DFT results

* monoclinic ZrO2 (P21/c), Ca on Zr's site, charge -1, spin 1/2, about C1 symmetry, nucleus: Zr with 7 O at 2.03 to 2.31 Å, 4.55 Å from the atom with the most spin: HSE06 (remark: this charge is never the stable one; the isotropic part is numerically unsure by about 3 MHz; the isotropic part lacks core polarization) principal ⁹¹Zr hyperfine value (smallest in size) -0.19 MHz, principal ⁹¹Zr hyperfine value (middle in size) -0.22 MHz, principal ⁹¹Zr hyperfine value (largest in size) -1.36 MHz
* ordered Hf0.5Zr0.5O2 (Pc), hydrogen–scandium complex (H_{i}–Sc_{Hf}), polar orthorhombic phase, Hf and Zr in alternate (001) planes, charge -1, spin 1/2, about C1 symmetry, nucleus: Zr with 7 O at 2.06 to 2.30 Å, with the most spin: HSE06 (remark: hardly checked against measurements for such a metal; this charge is never the stable one; much of the isotropic part may be the PAW potential's error; the isotropic part is numerically unsure by about 3 MHz; the orbital term is left out, and may be large; the isotropic part lacks core polarization) principal ⁹¹Zr hyperfine value (smallest in size) 11.0 MHz, principal ⁹¹Zr hyperfine value (middle in size) 58.5 MHz, principal ⁹¹Zr hyperfine value (largest in size) 64.6 MHz
* alpha-Al2O3 (R-3c), C on O's site next to Zr on Al's site, charge 0, spin 1/2, about C1 symmetry, nucleus: Zr with 5 O at 2.00 to 2.18 Å and 1 C at 2.04 Å, part of the defect, 2.04 Å from the atom with the most spin: HSE06 (remark: the isotropic part is numerically unsure by about 3 MHz; the isotropic part lacks core polarization) principal ⁹¹Zr hyperfine value (smallest in size) -156 MHz, principal ⁹¹Zr hyperfine value (middle in size) -158 MHz, principal ⁹¹Zr hyperfine value (largest in size) -229 MHz
* C-type O3Y2, vacancy–zirconium complex (v_{Y}–Zr_{Y}), charge -1, spin 1/2, on the Y site with 6 O at a mean 2.28 Å and the Y site with 6 O at a mean 2.28 Å, about C1 symmetry, nucleus: Zr with 6 O at 1.98 to 2.28 Å, part of the defect, 5.71 Å from the atom with the most spin: HSE06 (remark: this charge is never the stable one; the isotropic part is numerically unsure by about 3 MHz; the isotropic part lacks core polarization) principal ⁹¹Zr hyperfine value (smallest in size) 0.05 MHz, principal ⁹¹Zr hyperfine value (middle in size) 0.06 MHz, principal ⁹¹Zr hyperfine value (largest in size) -0.07 MHz